DFT results

r2SCAN gives the (111) surface of L12 Ni3Sn (Pm-3m) (remark: on (111), nearest to Ni) an energy of H2S's fragments side by side in r2SCAN of -2.01 eV.
r2SCAN predicts that the (001) surface of Mn3Pd5CuPb (C2/m) (remark: on (001), S next to Pd, H to Cu and Pd) has an energy of H2S's fragments side by side in r2SCAN of -0.53 eV.
r2SCAN predicts that a (1 0 0)-oriented surface of Co28Ni (I-43m) (remark: on (100), next to Co) has an energy of H2S's fragments side by side in r2SCAN of -2.04 eV.
r2SCAN gives a (0 0 1)-oriented surface of Mg3Pd4P (P4/nmm) (remark: on (001), S next to P and Pd, H to P) an energy of H2S's fragments side by side in r2SCAN of -0.09 eV.
r2SCAN predicts that a (0001)-oriented surface of NiPtSn (P6_3/mmc) (remark: on the NiSn side of (0001), S next to Ni and Sn, H to Ni) has an energy of H2S's fragments side by side in r2SCAN of -0.53 eV.
r2SCAN predicts that a (0001)-oriented surface of CoNi2 (P-3m1) (remark: on (0001), next to Ni) has an energy of H2S's fragments side by side in r2SCAN of -1.53 eV.
r2SCAN predicts that the (103) surface of YNiP2 (I-4m2) (remark: on the Ni side of (103), S next to Ni and Y, H to P and Y) has an energy of H2S's fragments side by side in r2SCAN of -1.65 eV.
r2SCAN gives a (0001)-oriented surface of Co2NiSn3 (P6/mmm) (remark: on the Ni3Sn side of (0001), next to Ni) an energy of H2S's fragments side by side in r2SCAN of -1.40 eV.